Simulation summary

When Cu2HgS3SeSi (Cm, No. 8) is calculated with MACE-MPA-0 (machine-learned potential), the bulk modulus B0 is 65 GPa.
When C12H8AgN5O3 (C2, No. 5) (at 2 GPa) is calculated with r2SCAN+D3(BJ), the calculated min. direct gap is 1.745 eV.
We ran PBEsol on C6Cs2LiN6Ru (Fm-3m, No. 225) and found that its average DOS within approximately ±0.4 eV of the Fermi level is 0.335 states/eV per atom, its DOS spin polarization near EF is -43.81 % and its maximum spin magnetic moment on a single atom is 0.639 Bohr magnetons.
When Au5Mo (P-62m, No. 189) is calculated with PBEsol, the wavenumber of the lowest-lying optical phonon at the Brillouin zone centre (negative if imaginary) is 51.15 cm⁻¹.
When Ir2MnTa (Pmmm, No. 47) (+1.5% (001) biaxial strain) is calculated with LDA (remark: not the ground state), the total magnetic moment per atom is 0.00 Bohr magnetons per atom.
When AuNiSn8 (C222, No. 21) is calculated with PET-OMat-S (machine-learned potential), the wavenumber of the lowest-lying optical phonon at the Brillouin zone centre (negative if imaginary) is 38.44 cm⁻¹.
When In3IrPdTi3 (P-6, No. 174) is calculated with MS-B86bl (remark: doubtful: it includes the strain energy of another functional's geometry), the E_form is -0.52 eV atom⁻¹.
When Pb4Sc5 (C2/m, No. 12) is calculated with PBEsol, the bulk modulus B0 is 68 GPa.
When copper indium sulfide (P1, No. 1) is calculated with r2SCAN, the energy relative to the ordered I-42d structure is 36.78 meV atom⁻¹.
We ran PET-MAD-S 1.6 (machine-learned potential) on Mg2HfZrRh2Ga2 (P-4m2) (P-4m2 order with 33% unlike pairs) and found that its atomic volume is 17.5 A^3/atom.
We ran r2SCAN on Ag2BaGeSSe3 (Cm, No. 8) and found that its calculated VBM–CBM gap is 0.53 eV.
When R-Nb2O5 (C2/m) (-1.5% biaxial strain in the (100) plane) is calculated with DD-r2SCANH, the calculated VBM–CBM gap is 4.49 eV. When Nb2O5 (phase not stated) is measured, the band gap is 3.4 eV (n-type).
We ran HSEsol on Cd3Ga3Ge2Pt (P-62m, No. 189) and found that its calculated VBM–CBM gap is 0.00 eV.
We ran vdW-DF-C09 on AuGaGeSe4 (I-4) and found that its E_form is -0.26 eV atom⁻¹.
We ran TASK on CuLiPRb (P2_1/m, No. 11) and found that its conduction-band effective mass is 0.38 m_e.
When Al2B2GaSb5 (R3m, No. 160) is calculated with PET-MAD-S 1.6 (machine-learned potential), the bulk modulus B0 is 63 GPa.
We ran MVS on GaIn3P2Sb2 (Amm2, No. 38) and found that its mh* (harmonic average over directions) is 0.181 m_e.
We ran PBEsol on Nb3VCo2Si4 (C2) and found that its Debye temperature (elastic) is 603.1 K.
When Sr3Cd2SnGe (C2/m) is calculated with r2SCAN, the ρ_calc is 5.012 g/cm^3, the mean NN distance is 3.014 Å, the a is 6.745 Å, the b lattice parameter is 19.81 Å, the unit-cell edge length c is 6.740 Å and the lattice parameter β (conventional cell) is 92.34 °.
We ran HSE06 on PbZrO3 (Amm2) (+4.5% shear strain between [100] and [010]) and found that its conduction-band effective mass is 0.35 m_e.
When C2H6Hg2O6S2 (C2/c, No. 15) (at 6 GPa) is calculated with MS0, the mh* (harmonic average over directions) is 1.696 m_e.
We ran LAK on F12MnSnTl4 (R-3m, No. 166) (at 6 GPa) and found that its calculated VBM–CBM gap is 1.77 eV.
We ran HSE06+D3(BJ) on C4H9NO4Se (Pc, No. 7) (at 1.5 GPa) and found that its atomic volume is 9.1 A^3/atom.
When Au2Co3Mn2NNi (Fmm2, No. 42) (-0.75% (001) biaxial strain) is calculated with HSEsol, the maximum spin magnetic moment on a single atom is 3.634 Bohr magnetons.